Within sX-LDA, rocksalt CdS (space group Fm-3m, cubic) (-0.5% uniaxial strain along [110]) is found to have a calculated smallest direct gap of 2.228 eV. Experiment gives unstrained CdS (hexagonal, P63mc) a band gap of 2.42 eV. cubic Mg-Hf-Pt-Zn compound MgHfPtZn (space group F-43m, cubic) (+0.75% biaxial strain in the (001) plane) was studied in HSE12s, where its volume equals 17 Å³ per atom.